Formula  Space group  Method  Hydrostatic pressure coefficient of the energy gap [meV/GPa]  Theoretical derivative of the band gap with respect to ln V [eV]  Theoretical logarithmic volume derivative of the minimum direct bandgap [eV]  B [GPa]
triclinic C12H13N3O3  P-1  r²SCAN+rVV10  -89.8  1.21  -0.05  13.5
triclinic C8H12Br2O  P-1  r²SCAN+rVV10  -16.1  0.19  0.09  12.1